Simulation summary

## B1-MoN (Fm-3m)
SevenNet-l3i5 (machine-learned potential) results
remark: doubtful: the cell is unstable against strain in DFT
single-crystal elastic constant C11: 504.3 GPa
single-crystal elastic constant C12: 246.1 GPa
single-crystal elastic constant C44: -84.87 GPa

## copper (I4/mmm, no. 139)
EAM (force field) results
remark: doubtful: the cell is unstable against strain in DFT
single-crystal elastic constant C11: 102.7 GPa
single-crystal elastic constant C12: 143.0 GPa
single-crystal elastic constant C13: 127.9 GPa
single-crystal elastic constant C33: 159.5 GPa
single-crystal elastic constant C44: 79.21 GPa

## AgBa3N (P63/mmc, no. 194)
PET-OMat-S (machine-learned potential) results
single-crystal elastic constant C11: 31.37 GPa
single-crystal elastic constant C12: 16.34 GPa
single-crystal elastic constant C13: 3.76 GPa
single-crystal elastic constant C33: 48.96 GPa
single-crystal elastic constant C44: -5.43 GPa

## BaSnO2F2 (R3m, no. 160)
SevenNet-0 (machine-learned potential) results
single-crystal elastic constant C11: 84.45 GPa
single-crystal elastic constant C12: 138.9 GPa
single-crystal elastic constant C13: 86.47 GPa
single-crystal elastic constant C33: 168.7 GPa
single-crystal elastic constant C44: 48.77 GPa

## Ag2BiSbO6 (R3, no. 146)
MACE-MPA-0 (machine-learned potential) results
remark: doubtful: it relaxed to a cell whose proportions differ from the given one's by over 8%
single-crystal elastic constant C11: 142.7 GPa
single-crystal elastic constant C12: 77.61 GPa
single-crystal elastic constant C13: 46.82 GPa
single-crystal elastic constant C33: 66.13 GPa
single-crystal elastic constant C44: -8.93 GPa

## bct tin (I4/mmm, no. 139)
SevenNet-0 (machine-learned potential) results
single-crystal elastic constant C11: 46.29 GPa
single-crystal elastic constant C12: 50.71 GPa
single-crystal elastic constant C13: 45.82 GPa
single-crystal elastic constant C33: 55.44 GPa
single-crystal elastic constant C44: 2.87 GPa

## Ta3Sn (Pm-3m, no. 221)
r²SCAN results
remark: doubtful: the cell is unstable against strain in DFT
single-crystal elastic constant C11: 149.8 GPa
single-crystal elastic constant C12: 208.1 GPa
single-crystal elastic constant C44: 90.07 GPa

## HfTiSi (F-43m, no. 216)
PET-OMat-S (machine-learned potential) results
single-crystal elastic constant C11: 55.90 GPa
single-crystal elastic constant C12: 92.79 GPa
single-crystal elastic constant C44: -30.62 GPa

## ScHF (F-43m, no. 216)
SevenNet-0 (machine-learned potential) results
single-crystal elastic constant C11: 61.85 GPa
single-crystal elastic constant C12: 59.23 GPa
single-crystal elastic constant C44: -1011 GPa

## fcc niobium
optB86b-vdW results
remark: doubtful: the cell is unstable against strain in DFT
single-crystal elastic constant C11: -19.75 GPa
single-crystal elastic constant C12: 271.3 GPa
single-crystal elastic constant C44: -60.17 GPa

## NiW2 (Fm-3m, no. 225)
MACE-MPA-0 (machine-learned potential) results
remark: doubtful: the cell is unstable against strain in DFT
single-crystal elastic constant C11: 242.9 GPa
single-crystal elastic constant C12: 233.9 GPa
single-crystal elastic constant C44: -49.29 GPa

## WSO6 (P4mm)
PET-OMat-S (machine-learned potential) results
remark: doubtful: it relaxed to a cell whose proportions differ from the given one's by over 8%
single-crystal elastic constant C11: 386.0 GPa
single-crystal elastic constant C12: 145.8 GPa
single-crystal elastic constant C13: 49.53 GPa
single-crystal elastic constant C33: 91.20 GPa
single-crystal elastic constant C44: 41.51 GPa